According to PBEsol on HSE06 geometries, Ag on Al's site in α-Al2O3 (space group R-3c) (charge 0, spin 1, about C3 symmetry, nucleus: Al with 6 O at 1.86 to 1.99 Å, 2.72 Å from the atom with the most spin) has a ²⁷Al quadrupolar coupling constant of 3.12 MHz and a N↑ − N↓ in the atom's Voronoi cell of -0.003 electrons. According to hybrid DFT (HSE06), a Hf–vacancy defect pair (Hf(Al)–V(Al)) in wurtzite AlN (charge 0, spin 1, about Cs symmetry, nucleus: Al with 4 N at 1.87 to 1.89 Å, 1.87 Å from the atom with the most spin, mean of 2 alike, the lower in isotropic coupling's size of 2 such) (remark: the sign means little, as η is near 1) has a ²⁷Al quadrupolar coupling constant of -3.04 MHz and an EFG asymmetry parameter η of 0.93.